DFT results

1. Co2 Ni3 Si3 V4 [C2]: DFT (r2SCAN) mass density 6.95 g/cc, decomposition energy ΔEd (compound minus competing phases) 40 meV per atom, cohesion energy 5.14 eV atom⁻¹, density of states at the Fermi energy 0.58 per eV per atom
2. Cs3Rb3Sc2Cl12 [Ia-3d]: r2SCAN+rVV10 magnetic moment 0.00 μB per atom